First-principles data

crystal & space group & method & E$_{form}$ [eV per atom] \\
\hline
SmNiSb & F$\bar{4}$3m, no. 216 & r²SCAN & -1.0 \\